First-principles data

crystal	symmetry	system	theory	remark	result
surface reaction CpHf(N(CH3)2)2(ads) → CpHf(N(CH3)2)(ads) + N(CH3)2(ads) on Hf/N-terminated HfN(100)	-	-	r2SCAN+rVV10//rev-vdW-DF2	the same calculation in rev-vdW-DF2 missed its lab check	forward barrier Ea,fwd, referenced to the adsorbed reactant 0.89 eV
HfZrO4	Pc	C on O's site next to W on Hf's site, polar orthorhombic phase, Hf and Zr in alternate (001) planes, charge +1, spin 1/2, on the O site with 2 Hf and 1 Zr at a mean 2.11 Å, about C1 symmetry, nucleus: W with 1 C at 1.85 Å and 6 O at 1.99 to 2.28 Å, part of the defect, 1.85 Å from the atom with the most spin	PBEsol on HSE06 geometries	this charge is never the stable one	N↑ − N↓ in the atom's Voronoi cell 0.167 electrons
[Cu(C9H6NO)(H2O)3]+ in water	-	square pyramidal, doublet, ligand bound by 1 phenolic O and 1 ring N; ligand, in any protonation state: 8-hydroxyquinolinate	B3LYP-D4/C-PCM with 12 explicit outer waters	-	mean Cu–OAr bond length 1.995 angstrom; mean coordination bond length ⟨Cu–N(ring)⟩ 1.995 angstrom; d_avg(Cu–OH₂) 2.164 angstrom; number of hydrogen bonds accepted from the solute by outer-shell water molecules 6; number of H-bonds accepted by the solute from the outer waters 4
cubic yttrium oxide	-	Al_Y–N_O pair, charge +2, spin 1/2, on the Y site with 6 O at a mean 2.28 Å, about C1 symmetry, nucleus: Al with 3 O at 1.78 to 1.81 Å and 1 N at 1.92 Å, part of the defect, 1.92 Å from the atom with the most spin	PBEsol on HSE06 geometries	the isotropic part lacks core polarization	isotropic hyperfine parameter a for ²⁷Al -24.3 MHz; b(²⁷Al) = (A∥ − A_iso)/2 -0.64 MHz